{"compound": "a-InGaZnO₄ obtained at a quenching rate of 3 K ps⁻¹", "system": "O atom (bonded to 3 In and 1 Ga at 1.82 to 2.43 Å), defect-free, melt-quenched sample 4", "method": "LAK on r²SCAN geometries", "remark": "such values missed their lab check; a learned potential made the glass", "NQCC C_Q for ¹⁷O [MHz]": 4.04}
{"compound": "amorphous ternary oxide containing indium and zinc in a mole ratio of 1 to 1", "system": "O atom (bonded to 1 In and 3 Zn; 3.36 Å from the defect) at an O vacancy (charge +2; the missing O was bonded to 3 In and 1 Zn; nearest metals Zn at 2.1 Å, In at 2.2 Å, In at 2.5 Å, In at 2.7 Å and Zn at 3.4 Å)", "method": "LAK on r²SCAN geometries", "remark": "such values missed their lab check; a learned potential made the glass", "NQCC C_Q for ¹⁷O [MHz]": 2.63}
{"compound": "amorphous In-Ga-Zn-O (In:Ga:Zn = 1:1:4)", "system": "O atom (bonded to 1 In and 3 Zn; 3.26 Å from the defect) at an O vacancy (charge 0; the missing O was bonded to 1 In, 1 Ga and 1 Zn; nearest metals Ga at 1.4 Å, In at 1.8 Å, Zn at 2.5 Å, In at 3.5 Å and In at 3.5 Å)", "method": "HSE06 on r²SCAN geometries", "remark": "such values missed their lab check; a learned potential made the glass; the sign means little, as η is near 1", "NQCC C_Q for ¹⁷O [MHz]": 1.52}
{"compound": "amorphous In-Ga-Zn-O (In:Ga:Zn = 2:2:1)", "system": "O atom (bonded to 2 Ga and 1 Zn; 2.91 Å from the defect) at interstitial H (charge +1; as a hydroxyl; nearest metals Zn at 2.3 Å, Zn at 2.5 Å, In at 2.7 Å, Ga at 2.9 Å and Ga at 3.0 Å)", "method": "LAK on r²SCAN geometries", "remark": "such values missed their lab check; a learned potential made the glass; includes a lasting rearrangement of the glass", "NQCC C_Q for ¹⁷O [MHz]": 5.42}
{"compound": "amorphous In-Zn oxide (In:Zn = 2:1)", "system": "O atom (bonded to 2 In and 2 Zn; 2.73 Å from the defect) at interstitial H (charge -1; as a hydroxyl; nearest metals Zn at 2.5 Å, Zn at 2.6 Å, In at 2.6 Å, In at 2.6 Å and In at 2.8 Å)", "method": "r2SCAN", "remark": "such values missed their lab check; a learned potential made the glass; it may ionize in a larger cell; metals trap two of the electrons, and in HSE06 such forms are almost never as stable as charge +1; includes a lasting rearrangement of the glass", "NQCC C_Q for ¹⁷O [MHz]": 1.72, "quadrupolar asymmetry parameter ηQ": 0.56}
{"compound": "amorphous In-Ga-Zn-O (In:Ga:Zn = 2:1:1)", "system": "O atom (of a hydroxyl; neighbours Ga at 1.87 Å (which has 4 O), Ga at 1.92 Å (5 O); H at 1.004 Å; 1.0 Å from the defect) at an O vacancy holding two H (charge +2; as one H on metal and a hydroxyl; the missing O was bonded to 2 Ga and 1 Zn; nearest metals Ga at 1.8 Å, Ga at 1.9 Å, Zn at 2.1 Å, Ga at 2.5 Å and Ga at 3.7 Å)", "method": "HSE06 on r²SCAN geometries", "remark": "such values missed their lab check; a learned potential made the glass", "NQCC C_Q for ¹⁷O [MHz]": 6.67, "quadrupolar asymmetry parameter ηQ": 0.58}
{"compound": "amorphous ternary oxide containing gallium and zinc in a mole ratio of 2 to 1", "system": "O atom (bonded to 2 Ga and 1 Zn at 1.83 to 1.98 Å) (the lower in coupling of 2 such), defect-free, melt-quenched sample 2", "method": "LAK on r²SCAN geometries", "remark": "such values missed their lab check; a learned potential made the glass", "NQCC C_Q for ¹⁷O [MHz]": 4.27}
{"compound": "amorphous ternary oxide containing gallium and zinc in a mole ratio of 5 to 1", "system": "O atom (bonded to 3 Ga; 2.80 Å from the defect) at an O vacancy (charge 0; the missing O was bonded to 2 Ga and 2 Zn; nearest metals Zn at 1.6 Å, Ga at 1.6 Å, Zn at 2.2 Å, Ga at 2.3 Å and Ga at 3.2 Å)", "method": "r2SCAN", "remark": "such values missed their lab check; a learned potential made the glass", "NQCC C_Q for ¹⁷O [MHz]": 6.13, "quadrupolar asymmetry parameter ηQ": 0.54}
{"compound": "amorphous In-Ga-Zn-O (In:Ga:Zn = 1:2:1)", "system": "O atom (bonded to 1 In and 2 Ga; 3.25 Å from the defect) at an O vacancy holding two H (charge +2; as one H on metal and a hydroxyl; the missing O was bonded to 1 In, 2 Ga and 1 Zn; nearest metals Ga at 1.7 Å, Ga at 2.2 Å, In at 2.4 Å, Zn at 2.5 Å and Zn at 3.6 Å)", "method": "HSE06 on r²SCAN geometries", "remark": "such values missed their lab check; a learned potential made the glass", "NQCC C_Q for ¹⁷O [MHz]": 5.58}
{"compound": "amorphous In-Ga-Zn-O (In:Ga:Zn = 4:2:3)", "system": "O atom (bonded to 2 In, 1 Ga and 1 Zn at 1.86 to 2.41 Å), defect-free, melt-quenched sample 6", "method": "HSE06 on r²SCAN geometries", "remark": "such values missed their lab check; a learned potential made the glass", "NQCC C_Q for ¹⁷O [MHz]": 1.74}
{"compound": "amorphous ternary oxide containing gallium and zinc in a mole ratio of 1 to 5", "system": "O atom (bonded to 4 Zn at 1.94 to 2.06 Å), defect-free, melt-quenched sample 1", "method": "r2SCAN", "remark": "such values missed their lab check; a learned potential made the glass", "NQCC C_Q for ¹⁷O [MHz]": -2.76, "quadrupolar asymmetry parameter ηQ": 0.77}
{"compound": "amorphous In-Ga-Zn-O (In:Ga:Zn = 2:1:2)", "system": "O atom (bonded to 2 In and 2 Zn; 3.00 Å from the defect) at an O vacancy (charge 0; the missing O was bonded to 3 In and 1 Ga; nearest metals Ga at 1.6 Å, In at 1.9 Å, In at 2.4 Å, In at 2.4 Å and Ga at 3.5 Å)", "method": "HSE06 on r²SCAN geometries", "remark": "such values missed their lab check; a learned potential made the glass", "NQCC C_Q for ¹⁷O [MHz]": -1.89}
{"compound": "amorphous ternary oxide containing indium and zinc in a mole ratio of 1 to 3", "system": "O atom (bonded to 1 In and 3 Zn; 2.93 Å from the defect) at an O vacancy holding one H (charge +1; as H on metal; the missing O was bonded to 3 In and 1 Zn; nearest metals Zn at 2.0 Å, In at 2.1 Å, In at 2.2 Å, In at 2.7 Å and Zn at 2.8 Å)", "method": "HSE06 on r²SCAN geometries", "remark": "such values missed their lab check; a learned potential made the glass", "NQCC C_Q for ¹⁷O [MHz]": 3.37}
{"compound": "amorphous In-Ga-Zn-O (In:Ga:Zn = 1:3:2)", "system": "O atom (bonded to 2 Ga and 1 Zn; 3.23 Å from the defect) at interstitial H (charge -1; as a hydroxyl; nearest metals Zn at 2.4 Å, Zn at 2.5 Å, Ga at 2.5 Å, Zn at 2.8 Å and In at 3.1 Å)", "method": "r2SCAN", "remark": "such values missed their lab check; a learned potential made the glass; metals trap two of the electrons, and in HSE06 such forms are almost never as stable as charge +1; includes a lasting rearrangement of the glass", "NQCC C_Q for ¹⁷O [MHz]": -4.18, "quadrupolar asymmetry parameter ηQ": 0.67}
{"compound": "amorphous In-Ga-Zn-O (In:Ga:Zn = 1:4:1)", "system": "O atom (bonded to 2 Ga and 1 Zn at 1.84 to 1.91 Å), defect-free, melt-quenched sample 1", "method": "r²SCAN with semicore states", "remark": "such values missed their lab check; a learned potential made the glass", "NQCC C_Q for ¹⁷O [MHz]": 5.12}
{"compound": "amorphous In-Ga-Zn-O (In:Ga:Zn = 3:1:2)", "system": "O atom (bonded to 2 In and 2 Zn at 1.97 to 2.21 Å), defect-free, melt-quenched sample 5", "method": "r²SCAN with semicore states", "remark": "such values missed their lab check; a learned potential made the glass", "NQCC C_Q for ¹⁷O [MHz]": -1.67}
{"compound": "amorphous In-Ga-Zn-O (In:Ga:Zn = 4:1:1)", "system": "O atom (bonded to 3 In at 2.06 to 2.17 Å), defect-free, melt-quenched sample 2", "method": "LAK on r²SCAN geometries", "remark": "such values missed their lab check; a learned potential made the glass", "NQCC C_Q for ¹⁷O [MHz]": 4.49}
{"compound": "amorphous ternary oxide containing indium and gallium in a mole ratio of 1 to 1", "system": "O atom (bonded to 3 In and 1 Ga; 2.98 Å from the defect) at interstitial H (charge -1; as H on metal; nearest metals Ga at 1.7 Å, In at 2.0 Å, Ga at 3.3 Å, In at 3.3 Å and In at 3.4 Å)", "method": "r2SCAN", "remark": "such values missed their lab check; a learned potential made the glass; usually not the lowest form at this charge", "NQCC C_Q for ¹⁷O [MHz]": 3.68, "quadrupolar asymmetry parameter ηQ": 0.79}
{"compound": "amorphous In-Ga-Zn-O (In:Ga:Zn = 5:1:3)", "system": "O atom (bonded to 3 In and 1 Zn; 3.14 Å from the defect) at interstitial H (charge -1; as H on metal; nearest metals In at 1.8 Å, In at 2.3 Å, In at 2.4 Å, Zn at 2.7 Å and In at 3.4 Å)", "method": "r2SCAN", "remark": "such values missed their lab check; a learned potential made the glass; usually not the lowest form at this charge; includes a lasting rearrangement of the glass", "NQCC C_Q for ¹⁷O [MHz]": 1.37, "quadrupolar asymmetry parameter ηQ": 0.60}